Computed values

formula, system, method, remark, "defect formation energy at the lowest-energy site (q = -1, OH beside two trapped electrons) [eV]"
interstitial hydrogen in amorphous indium gallium zinc oxide (In:Ga:Zn = 2:1:1), "EF at CBM, ½H2 as reference state, 171-atom structure no. 3", HSE, a learned potential made the glass; not checked against measurements, 0.35